1. a-SiO2 (4.1 OH/nm²), reaction Ru(tmm)(CO)3 → Ru(tmm)(CO)2* + CO (Ru(tmm)(CO)3 = tricarbonyl(trimethylenemethane)ruthenium) at a full inhibitor layer of benzotriazole (bound by benzotriazole + OH* → C6H4N3* + H2O; 2.1 per nm²), 1.45 nm² of surface per supercell: rev-vdW-DF2//r2SCAN+rVV10 (remark: not checked against measurements; one patch of a glass that a learned potential made; the slab has a lower form) reaction energy to the adsorbed products, relative to the separated reactants 1.12 eV, reaction energy from the separated reactants to the separated products 1.32 eV
2. reduced-density amorphous InGaZnO4 (ρ = 5.24 g cm⁻³), In atom (bonded to 5 O; 3.43 Å from the defect) at an O vacancy (charge 0; the missing O was bonded to 2 In and 1 Ga; nearest metals In at 1.7 Å, In at 1.8 Å, Ga at 2.2 Å, Ga at 2.9 Å and In at 3.4 Å): LAK on r2SCAN geometries (remark: such values missed their lab check, which had only other elements; a learned potential made the glass) ¹¹⁵In quadrupolar coupling constant C_Q -375 MHz